First-principles data

When La-doped wurtzite Al0.67Sc0.33N with La on 16.7% of cation sites ((0001) film at 0% biaxial strain, one quasi-random Al24Sc16La8N48 cell) is calculated with LDA (remark: the same calculation in r2SCAN+rVV10 missed its lab check), the ε∞,⊥ is 6.41 and the high-frequency dielectric constant parallel to the c axis is 6.57.
We ran B3LYP-D4/C-PCM on the first intermediate in the aqueous cleavage of the Si-N bond of SiF3-N(SiH3)2 (a cluster model of silicon nitride) by H3PO4 with H3O⁺ (3 further explicit waters, etchant at 1 mol/L, its parts already together, associative path; at this point: adduct) and found that its distance between the central Si and the leaving N is 1.722 Å, its new Si–O bond length is 1.820 Å and its new bond–leaving group bond angle is 91 deg.